TmCuS2 [Pnma] / r²SCAN+rVV10 / elongation of the crystal's equilibrium form 1.01 / degree of flatness of the equilibrium particle shape 1.224 / Wulff area fraction of the main facet family 30 % / mean specific surface energy of the Wulff polyhedron 0.81 J/m^2 / formation energy of a 5 nm nanoparticle -1.490 eV/atom / ECS sphericity 0.92
Sr2ZnS3 [Pnma], P on S's site / the study of a defect (r²SCAN, against HSE06's band edges) / mid-gap defect formation energy in the most favourable chemical-potential limit 0.95 eV